Simulation summary

1. Mg5PdIn in P4/mmm, #123: rSCAN density of states within about 0.2 eV of the Fermi level 0.329 states/eV per atom
2. PdAuAl2 in P-3m1, #164, in the unit cell of PdAuIn2: TM density of states within about 0.2 eV of the Fermi level 0.466 states/eV per atom, mean Fermi velocity 8.210 10⁵ m/s
3. WMoO5 in Amm2, #38, under 2 GPa pressure: DFT-HSE06 density of states within about 0.2 eV of the Fermi level 0.186 states/eV per atom
4. BaIrGeO6 in P312, #149, (0001) plane strained biaxially by -1%: N12 density of states within about 0.2 eV of the Fermi level 0.433 states/eV per atom, spin polarisation near the Fermi level 46.15 %, largest spin moment on one atom 1.268 μB, energy relative to the unstrained cell 2.592 meV/atom, mean in-plane stress, positive in tension -2.647 GPa
5. TiZnAl in P63/mmc, +2% uniaxial strain along [1-100], other dimensions held: MS1 (remark: doubtful) density of states within about 0.2 eV of the Fermi level 0.486 states/eV per atom
6. Y3Hg4Al2 in C2/m, #12, in the unit cell of Y3Zn4Al2: r2SCAN+SOC density of states within about 0.2 eV of the Fermi level 0.432 states/eV per atom
7. MgAu4In2 in I4/mmm, #139: DFT-PBEsol density of states within about 0.2 eV of the Fermi level 0.287 states/eV per atom
8. Sn4GeSi3 in P3m1, #156, under 2 GPa pressure: DFT-PBEsol density of states within about 0.2 eV of the Fermi level 0.281 states/eV per atom
9. CoPt2Ni3 in Pmmm, at 4 GPa: DFT-r2SCAN density of states within about 0.2 eV of the Fermi level 0.959 states/eV per atom, spin polarisation near the Fermi level -62.59 %, largest spin moment on one atom 2.045 μB
10. InAl4NSb4 in R3m, #160: DFT-PBEsol density of states within about 0.2 eV of the Fermi level 0.147 states/eV per atom
11. La3BiSe2 in P-3m1, at 1 GPa: DFT-HSE06 density of states within about 0.2 eV of the Fermi level 0.358 states/eV per atom
12. La2Ni4ZnTl3 in P-4m2: DFT-PBEsol density of states within about 0.2 eV of the Fermi level 0.806 states/eV per atom